Calculated properties

tetragonal Zn2GeTe4 (I-42m, tetragonal), (1 0 1) surface, 10.6 Å slab | GGA-PBEsol | electron affinity 4.31 eV
monoclinic SrReO3 (C2/m, monoclinic), (1 0 0) surface, 12.3 Å slab | LDA | electron affinity 2.96 eV